First-principles data

TiSi2 (Fddd, no. 70), Zr-for-Ti substitution, axes labelled so that c > b > a by RPBE (remark: not checked against measurements) → formation energy relative to that of Zr's most stable site (extreme Ti-rich limit, where a native defect costs no energy) 0.00 eV, formation energy relative to that of Zr's most stable site (extreme Si-rich limit, where a native defect costs no energy) 0.00 eV, formation energy relative to that of Zr's most stable site (chemical potentials midway between their two extremes) 0.00 eV
RuAl (Pm-3m, no. 221), Zr-for-Ru substitution by DFT (r2SCAN) (remark: not checked against measurements; may not be converged with the cell's size) → formation energy relative to that of Zr's most stable site (extreme Ru-rich limit, where a native defect costs no energy) 2.30 eV, formation energy relative to that of Zr's most stable site (extreme Al-rich limit, where a native defect costs no energy) 0.40 eV, formation energy relative to that of Zr's most stable site (chemical potentials midway between their two extremes) 1.35 eV
Al3Sc (Pm-3m), Zr on Al's site by DFT-PBEsol (remark: not checked against measurements) → formation energy relative to that of Zr's most stable site (extreme Al-rich limit, where a native defect costs no energy) 3.76 eV, formation energy relative to that of Zr's most stable site (extreme Sc-rich limit, where a native defect costs no energy) 0.38 eV, formation energy relative to that of Zr's most stable site (chemical potentials midway between their two extremes) 2.07 eV
CoSi2 (Fm-3m), interstitial Zr by DFT-PBEsol (remark: not checked against measurements) → formation energy relative to that of Zr's most stable site (extreme Co-rich limit, where a native defect costs no energy) 0.12 eV, formation energy relative to that of Zr's most stable site (extreme Si-rich limit, where a native defect costs no energy) 0.00 eV, formation energy relative to that of Zr's most stable site (chemical potentials midway between their two extremes) 0.00 eV